{"compound": "Mg3 O1 Sn1", "space_group": "Pm-3m", "method": "HSE06", "remark": "without LO-TO splitting", "highest-frequency Γ mode without LO–TO splitting [cm^-1]": 312}
{"compound": "LaPdCu2", "space_group": "R3m", "method": "r2SCAN+rVV10", "electronic density of states near the Fermi level (within about 0.2 eV) [states/eV per atom]": 0.474, "average electron speed at the Fermi level [10⁵ m/s]": 4.444}